Calculated properties

Within r2SCAN+rVV10, the V2Te3 bilayer is found to have a normal stiffness of 48.2 GPa/nm, a shear stiffness of 13.1 GPa/nm and a gap between the layers' outermost nuclei of 2.76 Å.

Within r2SCAN+rVV10, antifluorite Ir2P(111) on a hexagonal Mo2GaC(0001) substrate is found to have a work of separation of 4.47 J/m², a shortest distance across of 2.45 Å and a contact potential of 0.424 eV.

Within r2SCAN+rVV10 with HSE06 band edges, rhombohedral InSe(0001)/cubic BaSnO3(100) is found to have a valence offset (film less substrate) of 0.861 eV and a conduction offset (film less substrate) of -0.599 eV.

Within r2SCAN+rVV10, InSe(0001) (P63/mmc) on a tetragonal BaTiO3(100) substrate is found to have a work of separation of 0.334 J/m², a shortest distance across of 3.05 Å and an interface dipole of -0.244 eV.